Q: What does r2SCAN meta-GGA give for Rh3IrCu [P-1, #2]?
A: The volume is 13.5 Å³/atom.

Task: estimate the r²SCAN shifted to the HSE06 gap result for BaAg2O2 [I4_1/amd, #141].
Answer: onset of direct absorption at 1 per μm 3.48 eV, theoretical onset above band gap 0.42 eV, onset of direct absorption at 10 per μm 3.61 eV, direct absorption at 589 nm 0.00 per μm and efficiency of an ideal solar cell 0.5 μm thick by direct absorption 1.5 %

Q: What does r2SCAN meta-GGA give for FeRhIr3B3 [Pmmm, #47]?
A: The states at Fermi level with spin-orbit coupling is 0.35 per eV per atom and the cohesive energy with spin-orbit coupling is 6.21 eV/atom.

Task: estimate the r²SCAN+rVV10 result for La4As3Se [Pmmm, #47].
Answer: mean Bader charge (La) 1.65 e, mean Bader charge (As) -1.73 e and mean Bader charge (Se) -1.41 e

Q: What does r2SCAN meta-GGA give for orthorhombic MnAl6?
A: The field gradient Vzz (Mn) is 1.14 ×10²¹ V/m², the field gradient's asymmetry (Mn) is 0.33, the quadrupole coupling size (Mn) is 9.06 MHz and the highest NQR line (Mn) is 2.66 MHz.

Q: What does r2SCAN meta-GGA give for Ca3Pt4Ga4 [I-43m, #217]?
A: The theoretical band gap with spin-orbit coupling is 0.00 eV.

Task: estimate the r2SCAN meta-GGA result for SrPdAl3 [I4mm, #107].
Answer: elastic constant (C11) 130 GPa, elastic constant (C12) 25.6 GPa, elastic constant (C13) 59.3 GPa, elastic constant (C33) 118 GPa, elastic constant (C44) 44.0 GPa and elastic constant (C66) 33.5 GPa

Task: estimate the r2SCAN meta-GGA result for La5YAu6 [Immm, #71].
Answer: volume 26.1 Å³/atom

Task: estimate the r2SCAN meta-GGA result for Hf2ZnN [Cmcm, #63].
Answer: formation energy -1.09 eV/atom

Task: estimate the r²SCAN+rVV10 result for Sn4SbAsSe2 [P2/m, #10].
Answer: states at Fermi level with spin-orbit coupling 0.57 per eV per atom

Task: estimate the r2SCAN meta-GGA result for Heusler Au2TiIn.
Answer: mean Bader charge (Au) -1.06 e, mean Bader charge (Ti) 1.49 e and mean Bader charge (In) 0.64 e

Task: estimate the r²SCAN+rVV10 result for Cs6BrF5 [C2/m, #12].
Answer: mean electron effective mass 0.42 m_e

Q: What does r²SCAN+rVV10 give for SbTe3 [P4/mmm, #123]?
A: The shear modulus is 10.7 GPa, the Young's modulus is 30.2 GPa, the Poisson ratio is 0.41, the density is 6.69 g/cm³, the hydrostatic bulk modulus is 57.8 GPa and the universal anisotropy index is 20.

Task: estimate the r2SCAN meta-GGA result for Ti8GeSb2 [C2/m].
Answer: magnetisation 0.059 T and spin polarisation at Fermi level -8 %

Task: estimate the HSE06 hybrid DFT result for RbAg2SbSe4 [I-42m, #121].
Answer: theoretical band gap 0.73 eV

Task: estimate the r2SCAN meta-GGA result for CaLa2Mg3 [P4/mmm, #123].
Answer: mean Bader basin volume (Ca) 18.4 Å³, mean Bader basin volume (La) 33.1 Å³ and mean Bader basin volume (Mg) 35.0 Å³